First-principles data

At the r2SCAN+rVV10 level, CaCd2P2(0001) (P-3m1) with a BaMg2As2(0001) (P-3m1) overlayer shows a work of separation of 1.58 J/m², a minimum interfacial distance of 2.69 Å and a dipole-induced potential shift at the interface of -0.641 eV.
At the r2SCAN+rVV10 level, KF(100) (Fm-3m) with a ScPtSb(110) (F-43m) overlayer shows a work of separation of 0.630 J/m², a minimum interfacial distance of 2.03 Å and a dipole-induced potential shift at the interface of 3.74 eV.
According to r2SCAN+rVV10, TaON(100) (P21/c) with an Y3Ge5(010) (Fdd2) overlayer (remark: this method failed a lab check: work of separation) has a work of separation of 1.63 J/m².
At the r2SCAN+rVV10 level, PtCoO2(0001) (R-3m) with a MoO2(10-1) (P21/c) overlayer, coincidence cell 2 shows a work of separation of 3.74 J/m², a minimum interfacial distance of 1.97 Å and a contact potential difference of -0.483 eV.
According to r2SCAN+rVV10, Sb2Te3(0001) (R-3m) with a Bi2O2Se(103) (I4/mmm) overlayer has a work of separation of 0.377 J/m², a minimum interfacial distance of 3.20 Å and a dipole-induced potential shift at the interface of 0.158 eV.
According to r2SCAN+rVV10, Bi(0001) (R-3m) with a LaPt2(100) (Fd-3m) overlayer has a work of separation of 1.53 J/m², a minimum interfacial distance of 2.71 Å and a contact potential difference of -1.72 eV.
According to r2SCAN+rVV10, I4/mmm In(101) on P21/m Pt6Si5(001) has a work of separation of 2.25 J/m², a minimum interfacial distance of 2.71 Å and a contact potential difference of -1.31 eV.
At the r2SCAN+rVV10 level, GaAs(110) (F-43m) with a TiPtGe(110) (F-43m) overlayer shows a work of separation of 2.48 J/m², a minimum interfacial distance of 2.50 Å and a dipole-induced potential shift at the interface of 0.395 eV.
At the r2SCAN+rVV10 level, AuZn(110) (Pm-3m) with a Sn(100) (I41/amd) overlayer shows a work of separation of 1.34 J/m², a minimum interfacial distance of 2.82 Å and a contact potential difference of -0.876 eV.
At the r2SCAN+rVV10 level, P63/mmc Ti2GaN(10-11) on Fm-3m Al(100) shows a work of separation of 2.49 J/m², a minimum interfacial distance of 2.08 Å and a contact potential difference of -0.371 eV.
According to r2SCAN+rVV10, HfZrO4(001) (P-1) [baddeleyite (001)] with a MnS(100) (Fm-3m) overlayer has a work of separation of 1.57 J/m², a minimum interfacial distance of 2.02 Å and a dipole-induced potential shift at the interface of -0.201 eV.
At the r2SCAN+rVV10 level, LiF(100) (Fm-3m) with a LiNbO2(0001) (P63/mmc) overlayer shows a work of separation of 0.746 J/m², a minimum interfacial distance of 1.75 Å and a dipole-induced potential shift at the interface of -1.10 eV.
At the r2SCAN+rVV10 level, Fm-3m Ag(110) on F-43m BAs(110) (remark: this method failed a lab check: work of separation) shows a work of separation of 1.26 J/m².
At the r2SCAN+rVV10 level, Si(110) (Fd-3m) with a PrSF(001) (P4/nmm) overlayer, coincidence cell 4 shows a work of separation of 1.01 J/m², a minimum interfacial distance of 2.28 Å and a dipole-induced potential shift at the interface of -0.268 eV.
At the r2SCAN+rVV10 level, P21/c Ba2Bi2O5(100) on Pmn21 Cu2CdSiS4(010) shows a work of separation of 0.601 J/m², a minimum interfacial distance of 1.94 Å and a dipole-induced potential shift at the interface of -1.12 eV.
According to r2SCAN+rVV10, La2O3(0001) (P-3m1) with an Ir(110) (Fm-3m) overlayer (remark: this method failed a lab check: work of separation) has a work of separation of 1.76 J/m².
At the r2SCAN+rVV10 level, Au(110) (Fm-3m) with a Co2MnGa(110) (Fm-3m) overlayer shows a work of separation of 3.11 J/m², a minimum interfacial distance of 2.56 Å and a contact potential difference of -0.327 eV.
At the r2SCAN+rVV10 level, InF3(0001) (R-3c) with an Ag(111) (Fm-3m) overlayer (remark: this method failed a lab check: work of separation) shows a work of separation of 0.593 J/m².
According to r2SCAN+rVV10, AuZn(111) (Pm-3m) with an Ag(111) (Fm-3m) overlayer has a work of separation of 2.14 J/m², a minimum interfacial distance of 2.59 Å and a contact potential difference of 0.0139 eV.
According to r2SCAN+rVV10, Ti3AlC2(0001) (P63/mmc) with a Na(110) (Im-3m) overlayer has a work of separation of 1.35 J/m², a minimum interfacial distance of 3.13 Å and a contact potential difference of -1.94 eV.
At the r2SCAN+rVV10 level, TiN(100) (Fm-3m) with a NdMg2(100) (Fd-3m) overlayer shows a work of separation of 1.71 J/m², a minimum interfacial distance of 2.11 Å and a contact potential difference of 0.818 eV.
At the r2SCAN+rVV10 level, LaOBr(001) (P4/nmm) with a HfSe3(001) (P21/m) overlayer shows a work of separation of 0.210 J/m², a minimum interfacial distance of 3.49 Å and a dipole-induced potential shift at the interface of -0.0422 eV.
According to r2SCAN+rVV10, InVO4(010) (Cmcm) with a LuS(100) (Fm-3m) overlayer, coincidence cell 2 (remark: this method failed a lab check: work of separation) has a work of separation of 2.22 J/m².
At the r2SCAN+rVV10 level, As2Se3(010) (P21/c) with a MgPd(110) (Pm-3m) overlayer (remark: this method failed a lab check: work of separation) shows a work of separation of 1.01 J/m².